Calculated properties

r2SCAN+rVV10 predicts that the band of the Si-H stretch of SiH bonded to Cl and two O (one mode per cell) at the reacting site after the step O-SiHCl2* + H2O → O-SiHCl(OH)* + HCl (earlier: SiHCl3 binds at O-H and loses Cl as HCl) on SiO2 (amorphous, surface OH: 4.1 nm⁻²) (1.5 nm² supercell) (remark: not checked against measurements; one small patch, and a learned potential made the glass; the product may have lower forms) has an IR intensity per cell with the field normal to the surface of 42 km/mol.
DFT (PBEsol) gives the band of the symmetric Si-C stretch of CH3 bonded to Si (one mode per cell) at the reacting site after the step Si-H* + SiMe3(NMe2) → Si-SiMe3* + HNMe2 on hydrogen-terminated silicon (100)-(2×1) with one hydrogen atom at each end of every dimer (1.2 nm² supercell) (remark: not checked against measurements; the product may have lower forms) an IR intensity per cell with the field normal to the surface of 3.9 km/mol.
DFT (PBEsol) predicts that the band of the symmetric N-H stretch of NH2 bonded to Hf (one mode per cell) at the reacting site after the step N-HfCl3* + NH3 → N-HfCl2(NH2)* + HCl (earlier: HfCl4 binds at N-H and loses Cl as HCl) on β-Si3N4(0001) surface terminated with 6.0 NH2 and 6.0 NH per nm² (1.5 nm² supercell) (remark: not checked against measurements; the product may have lower forms) has an IR intensity per cell with the field normal to the surface of 0.1 km/mol.